Simulation summary

| Crystal | Case | Functional | Remark | Result |
|---|---|---|---|---|
| missing O atom with N added, near the boundary of amorphous SiO₂ on amorphous InGaZnO₄ (model 2) | 1.3 Å deep in a-InGaZnO₄, measured from interface 2 | TASK | one site in one model; includes a wider rearrangement of the stack; the same calculation in HSE06 missed its lab check | (+2/-1) charge transition level above the a-InGaZnO₄ VBM 1.08 eV |
| O vacancy decorated with NH near the interface of amorphous Al₂O₃ on amorphous InGaZnO₄ | 0.4 Å deep in a-Al₂O₃, measured from interface 2 | DFT-HSE06 | one site in one model; a metastable level; the passivant doesn't stay bonded at the defect; includes a wider rearrangement of the stack; an unsure charge correction; this method missed its lab check | (+3/+2) charge transition level above the a-InGaZnO₄ VBM 2.57 eV |